First-principles data

Formula, Symmetry, System, Functional, Remark, Result, measured
ZrAsS(211) surface, P4/nmm, -, r²SCAN+rVV10, -, E_vac − EF 4.85 eV, -
Li2SO4·H2O, P21, (001) surface, DFT-r2SCAN, -, surface energy σ 0.31 J/m^2, -
CeN, Fm-3m, -, DFT-r2SCAN, the magnetic order is undecided, net spin moment 0.34 μB/atom, -
rocksalt LaS, Fm-3m, -, DFT-r2SCAN, -, mass density 5.54 g cm⁻³; decomposition energy ΔEd (compound minus competing phases) -130 meV per atom; total density of states (TDOS) at EF 0.58 per eV per atom, density = 5.61 g/cm³ (x-ray)